Calculated properties

crystal  case  method  Mo–O bond length [Å]  minimum Mo–Mo bond length [Å]  maximum bond distance r_max(Mo–Mo) [Å]  smallest r(Mo–C) to the adsorbed species [Å]  longest Mo–C bond length to the adsorbate [Å]
Mo(110), with half a layer of O in threefold hollows (2×1)  surface Mo atom (bonded to O and 10 Mo, and to 2 C of the adsorbate; 0.9 Å below the adsorbate-free surface's top heavy atom) beside intact adsorbed RuCpEt(CO)2, coverage 0.89 per nm²  r2SCAN+rVV10  2.13  2.58  3.42  2.26  2.30